DFT results

Na2BrCl (P4/mmm), (110) surface, 8.7 Å film by PBE+D3(BJ) → E_vac − E_CBM 1.87 eV
CNH₆F (R3m, No. 160), two-dimensional crystal, number of layers: 1 by LDA (remark: doubtful) → E_vac − E_CBM 3.13 eV
ordered ZnS₀.₅Se₀.₅ (P3m1, No. 156), (112̄0) surface plane, 5.9 Å thick layer by RPBE → E_vac − E_CBM 3.44 eV
BN (F4̄3m, No. 216), (110) surface plane, 7.7 Å thick layer by WC → E_vac − E_CBM 4.34 eV; vs measured: BN (cubic, F-43m): electron affinity = -0.3 eV
In₂BAs₃ (Imm2, No. 44), (100) surface plane, 3.9 Å thick layer by PBEsol → E_vac − E_CBM 3.85 eV
Ga2AlP2As (P3m1), (11-20) surface, 7.8 Å film by PW91 → E_vac − E_CBM 4.06 eV
tetragonal BaO2 (I4/mmm), (001) surface, 6.8 Å film by optB86b-vdW → E_vac − E_CBM 1.96 eV
ZrO₂ (C2/m, No. 12), (100) surface plane, 19.0 Å thick layer by revPBE → E_vac − E_CBM 2.50 eV; vs measured: ZrO2 (phase not stated): electron affinity = 2.5 eV